At the r2SCAN level, Cs2Rb8Cr11Te16 [#8] (remark: the magnetic order is undecided) shows a largest atomic moment of 3.72 μB, a magnetisation of 0.03 T and a lead of parallel spins over the best other order of -49 meV per magnetic atom. According to r2SCAN, MnVO3 [#9] has a largest atomic moment of 3.35 μB, a magnetisation of 0.00 T and a lead of parallel spins over the best other order of -14 meV per magnetic atom. At the r2SCAN level, Lu6IrO12 [#148] shows a largest atomic moment of 1.20 μB, a magnetisation of 0.00 T and a lead of parallel spins over the best other order of -4 meV per magnetic atom. According to HSE06, ZnMn2WN4 [#111] has a largest atomic moment of 3.92 μB, a magnetisation of 0.00 T and a lead of parallel spins over the best other order of -204 meV per magnetic atom. According to r2SCAN+rVV10, CsTlAg2Mn6Te8 [#26] has a largest atomic moment of 4.29 μB, a magnetisation of 0.00 T and a lead of parallel spins over the best other order of -243 meV per magnetic atom. At the r2SCAN+U level, TiTaVO6 [#109] (remark: the magnetic order is undecided) shows a largest atomic moment of 1.53 μB, a magnetisation of 0.24 T and a lead of parallel spins over the best other order of 0.0 meV per magnetic atom. At the r2SCAN+U level, Ni5O8 [#44] shows a largest atomic moment of 1.66 μB and a magnetisation of 0.00 T. According to r2SCAN, Ce2Ta3V3S12 [P-62m] has a largest atomic moment of 1.48 μB, a magnetisation of 0.06 T, a size of the spin polarisation at Fermi level of 35 % and a lead of parallel spins over the best other order of -90 meV per magnetic atom. At the r2SCAN+U level, W4O7 [#227] (remark: the magnetic order is undecided) shows a largest atomic moment of 1.39 μB and a magnetisation of 0.00 T. According to r2SCAN+rVV10, Mg4VS5 [#87] has a largest atomic moment of 2.44 μB, a magnetisation of 0.00 T and a lead of parallel spins over the best other order of -33 meV per magnetic atom. At the r2SCANh level, Ba2CuO3 [#71] shows a largest atomic moment of 0.56 μB and a magnetisation of 0.00 T. According to r2SCAN, MgNbO3 [R-3] has a largest atomic moment of 0.40 μB, a magnetisation of 0.00 T and a lead of parallel spins over the best other order of -15 meV per magnetic atom. At the r2SCAN level, Ta3V3C [#141] shows a largest atomic moment of 0.81 μB, a magnetisation of 0.00 T, a size of the spin polarisation at Fermi level of 0.00 % and a lead of parallel spins over the best other order of -12 meV per magnetic atom. According to r2SCAN+U, magnesiochromite (MgCr2O4) has a largest atomic moment of 2.44 μB, a magnetisation of 0.00 T and a lead of parallel spins over the best other order of -26 meV per magnetic atom. When it is measured, the ordered moment is 2.63 μB (for Cr, 4.2 K). At the r2SCAN level, SrIr2Sb2 [#129] (remark: the magnetic order is undecided) shows a largest atomic moment of 0.27 μB, a magnetisation of 0.03 T, a size of the spin polarisation at Fermi level of 24 % and a lead of parallel spins over the best other order of 0.0 meV per magnetic atom. According to r2SCAN, MgMnB4 [#65] has a largest atomic moment of 1.71 μB, a magnetisation of 0.00 T, a size of the spin polarisation at Fermi level of 0.00 % and a lead of parallel spins over the best other order of -53 meV per magnetic atom. According to r2SCAN, LaMnB4 [#65] has a largest atomic moment of 2.68 μB, a magnetisation of 0.00 T, a size of the spin polarisation at Fermi level of 0.00 % and a lead of parallel spins over the best other order of -56 meV per magnetic atom. At the r2SCAN level, SrVO3 [#20] shows a largest atomic moment of 0.80 μB, a magnetisation of 0.19 T, a size of the spin polarisation at Fermi level of 98 % and a lead of parallel spins over the best other order of 32 meV per magnetic atom. At the r2SCAN level, MnFeCoAl2B2 [#10] shows a largest atomic moment of 1.83 μB, a magnetisation of 0.00 T, a size of the spin polarisation at Fermi level of 0.00 % and a lead of parallel spins over the best other order of -40 meV per magnetic atom. According to r2SCAN, MgTaNb2O3 [#123] has a largest atomic moment of 0.44 μB, a magnetisation of 0.00 T, a size of the spin polarisation at Fermi level of 0.00 % and a lead of parallel spins over the best other order of -41 meV per magnetic atom. According to r2SCAN+U, AgPdCrO4 [Pnma] has a largest atomic moment of 2.40 μB, a magnetisation of 0.00 T and a lead of parallel spins over the best other order of -1 meV per magnetic atom. According to r2SCAN, Cs6NiAs2 [#63] has a largest atomic moment of 0.09 μB, a magnetisation of 0.00 T and a size of the spin polarisation at Fermi level of 0.00 %. At the r2SCAN level, NiMn2N3 [Immm] shows a largest atomic moment of 3.07 μB, a magnetisation of 0.00 T, a size of the spin polarisation at Fermi level of 0.00 % and a lead of parallel spins over the best other order of -85 meV per magnetic atom. According to r2SCAN, HfTiCrC3 [#187] has a largest atomic moment of 1.13 μB, a magnetisation of 0.00 T, a size of the spin polarisation at Fermi level of 0.00 % and a lead of parallel spins over the best other order of -59.6 meV per magnetic atom. According to r2SCAN, FeTe [#119] (remark: the magnetic order is undecided) has a largest atomic moment of 3.27 μB and a magnetisation of 0.00 T. As measured, FeTe (P4/nmm) has an ordered moment of 2 μB (for Fe). At the r2SCAN level, CrSi12As6 [#148] shows a largest atomic moment of 3.73 μB, a magnetisation of 0.00 T, a size of the spin polarisation at Fermi level of 0.00 % and a lead of parallel spins over the best other order of -34 meV per magnetic atom. According to r2SCAN, Cu4CdZnO8 [F-43m] has a largest atomic moment of 1.02 μB, a magnetisation of 0.62 T and a lead of parallel spins over the best other order of 6 meV per magnetic atom.